Calculated properties

Q: What does DD-PBE0 on HSE06 geometries give for an Al–Co defect pair (Al_Si–Co_i) in diamond cubic silicon (charge 0, spin 1, about C3v symmetry, nucleus: Si with 3 Si at 2.35 Å, 1 Al at 2.47 Å and 1 Co at 2.70 Å, 2.7 Å from the atom with the most spin, mean of 3 alike)?
A: The Voronoi spin population of the atom is 0.020 electrons.